Computed values

Q: What does GGA-PBE give for GaAl2InO6 (space group R3, #146)?
A: The lattice constant a is 5.069 Å and the lattice constant c is 13.49 Å.

Task: estimate the GGA-PBE result for neutral antisite Ni on the Fe sublattice in Ni2FeO4 (space group I41/amd, #141) (pure-element reservoirs, 28-atom supercell) (remark: doubtful: the cells may be in different spin or electronic states, so their differences needn't come from the stated change).
Answer: defect formation energy -2.7 eV

Q: What does DFT-LDA give for the (11-20) surface of Ca2NI (space group R-3m) (3.8 Å film)?
A: The surface energy is 0.5 J/m².

Q: What does SevenNet-l3i5 (machine-learned potential) give for Sn2Hf2S5O3 (space group Cm, #8) (remark: doubtful: the cell and its end members may not have kept one structure)?
A: The energy of mixing from HfSnO4 and HfSnS4 in the P-421m structure is 94.33 meV/atom.

Task: estimate the HSE06@PBE result for a sheet of InGaS2 (space group R3m) (3 layers).
Answer: calculated band gap 1.9 eV

Task: estimate the MACE-MPA-0 (machine-learned potential) result for ω-titanium(0001) surface (film 15.8 angstroms in thickness).
Answer: surface energy 2.4 J/m²
As measured, Ti (phase not stated) has a mean surface energy of 1.69 J/m² (at the melting point).

Q: What does SevenNet-l3i5 (machine-learned potential) give for B at the C position in wurtzite silicon carbide (biaxial ε_∥ = +1.5% on (0001), doping level 1/18)?
A: The substitution energy is 1.6 eV.

Q: What does GGA-PBE give for O at the N position (site 4 of 4) in Ga3InN4 (space group P3m1, #156) (6.25% O-doped)?
A: The lattice constant a is 3.315 Å, the lattice constant c is 10.89 Å, the mean distance from the doped site to its 4 nearest neighbours is 2.130 Å and the change in volume per atom is 1.143 %.

Task: estimate the GFN1-xTB (tight binding) result for a neutral missing W atom in ZrWS4 (space group P-6m2, #187) (supercell of 24 atoms) (remark: doubtful: it relaxed to a cell whose proportions differ from the given one's by over 8%).
Answer: density of states within about 0.4 eV of the Fermi level 0.535 states/eV per atom

Q: What does GGA-PBE give for TiZrGe2Si2 (space group C2, #5)?
A: The density of states within about 0.2 eV of the Fermi level is 0.346 states/eV per atom.

Q: What does SevenNet-0 (machine-learned potential) give for Cd4Se3S (space group P-43m, #215)?
A: The volume is 29 Å³ per atom.

Q: What does PET-OMAD-S (machine-learned potential) give for the (11-20) surface of Cs2GeCS (space group P-6m2) (3.6 Å film)?
A: The surface energy is 0.1 J/m².

Q: What does GGA-PBEsol give for the (010) surface of Au2O3 (space group Fdd2) (6.5 Å film) (remark: doubtful: it includes the strain energy of another functional's geometry)?
A: The surface energy is 1.5 J/m².

Q: What does r2SCAN meta-GGA give for NiCoGeSi(010) surface (space group Pmc21, #26) (film 11.6 angstroms in thickness)?
A: The density of states within about 0.2 eV of the Fermi level is 0.326 states/eV per atom.

Task: estimate the GGA-PBE result for sodium telluride(110) surface (space group Fm-3m, #225) (film 7.8 angstroms in thickness).
Answer: ionization potential 4.6 eV

Q: What does r2SCAN meta-GGA give for Pb at the As position in ThCr2Si2-type Rh2BaAs2 (1/10 substitution) (remark: doubtful)?
A: The substitution energy is 1.3 eV.

Task: estimate the GGA-PBEsol result for Cd2KCsCl6 (space group Fm-3m, #225).
Answer: mean electron mass 0.24 electron masses

Q: What does SevenNet-0+D3(BJ) (machine-learned potential) give for Mn at the Zn position in ZnCdTe2 (space group P3m1, #156) (1/9 substitution)?
A: The substitution energy is 0.6 eV.

Q: What does r2SCAN meta-GGA give for C at the P position in B2NP (space group R3m, #160) (1/7 substitution)?
A: The substitution energy is -0.8 eV.

Q: What does GGA-PBEsol give for hcp cobalt (space group P63/mmc, #194) (remark: doubtful)?
A: The mean Fermi velocity is 3.473 10⁵ m/s.

Q: What does PBE+D3(BJ) give for a nanosheet of gold(I) bromide (space group P42/ncm, #138) (1 layer thick)?
A: The cleavage energy is 0.3 J/m².

Q: What does PBE+D3 give for Bi3SbSeS2Te3 (space group Cm, #8)?
A: The calculated band gap is 0.5 eV.

Task: estimate the GGA-PBEsol result for a (0001) slab of tantalum digermanide (~11 Å thick, outermost Ge replaced by Si).
Answer: work function 4.4 eV

Task: estimate the GGA-PBEsol result for wolframite-type scandium tantalate (space group P2/c, #13).
Answer: volume 12 Å³ per atom

Q: What does GGA-PBEsol give for YPtZn (space group I4mm)?
A: The volume is 19 Å³ per atom.

Q: What does GGA-PBE give for a (111) slab of cesium hexachlorogermanate (~11 Å thick, outermost Cs replaced by Cu)?
A: The ionization potential is 6.7 eV.

Task: estimate the GGA-PBEsol result for Co6Ru(100) surface (space group C2/m, #12) (film 3.9 angstroms in thickness).
Answer: net moment 1.6 μB per atom

Task: estimate the GGA-PBEsol result for Cu substituting for Ni in NiCO3 (space group R-3c) (1 in 8).
Answer: lattice constant a 4.579 Å, lattice constant c 14.52 Å, mean distance from the doped site to its 6 nearest neighbours 2.091 Å and change in volume per atom 0.489 %

Task: estimate the MACE-MPA-0 (machine-learned potential) result for Sn8Se3S5 (space group Cm) (remark: doubtful: it includes the strain energy of another functional's geometry).
Answer: energy of formation -0.4 eV per atom

Q: What does DFT-LDA give for Zn substituting for Ag (site 3 of 3) in Ag3Sb (space group Pmm2) (1 in 24) (remark: doubtful: the k-mesh, or the interpolation on it, may be too coarse)?
A: The lattice constant a is 3.220 Å, the lattice constant b is 4.565 Å and the lattice constant c is 4.971 Å.

Q: What does GGA-PBE give for a neutral missing N atom (next to 3 Si) in HfSi5N8 (space group I-4, #82) (supercell of 28 atoms)?
A: The net spin moment of the cell is 1 μB and the largest spin moment on one atom is 0.075 μB.

Q: What does PBE+U give for Fe at the Zn position in Zn2CdMgO4 (space group Amm2, #38) (25% Fe-doped)?
A: The net spin moment of the cell is 4.068 μB and the largest spin moment on one atom is 3.614 μB.